Simulation summary

formula, case, functional, remark, anion VDE [eV]
gaseous FeI2(CO)2, name: dicarbonyldiiodoiron, CCSD(T)//ωB97X-D3(BJ), "not checked against measurements; probably a little low, as the bonds to iodine come out too short", 3.18